Simulation summary

Crystal, Space group, Case, Functional, Result, observed
Al2CIn2, R-3m, -, r2SCAN, formation energy per atom 0.04 eV atom⁻¹, -
GaInPt2, Pmmn, -, r2SCAN, formation energy per atom -0.68 eV atom⁻¹, -
AlNaO4Si, I-4, -, r2SCAN, formation energy per atom -2.98 eV atom⁻¹, "Na2Al2Si2O8 (phase not stated): formation enthalpy -1006.2 kcal/mol, or -3.1168 eV/atom (298 K, crystalline, not glass)"
AuNTaTi, P6_3mc, (10-10) surface plane, r2SCAN, work function φ 4.08 eV, -
O3TiTl2, Pnma, -, HSE06, magnetization M 0.00 μB per atom, -
BiGe2Ni5, P6_3/mmc, -, r2SCAN+rVV10, magnetization M 0.00 μB per atom, -
LaYTeO6, P321, -, r2SCAN, theoretical density 5.71 g/cm³; decomposition energy (negative if stable) -3 meV per atom; cohesion energy 5.81 eV atom⁻¹, -
Ba4O8TeV2, R-3m, (0001) surface plane, r2SCAN, E_vac − E_VBM 6.06 eV, -
Ge2S6Sc7, Fm-3m, -, r2SCAN, magnetization M 0.00 μB per atom, -
La15AgCu16O48, R32, -, r2SCAN+U, magnetization M 0.01 μB per atom, -
F7GaNi, Pmma, -, r2SCAN+rVV10, bulk modulus K 40 GPa, -
B8BiHf4Ta2Tl, C2/c, -, r2SCAN, volume 14.4 A^3/atom, -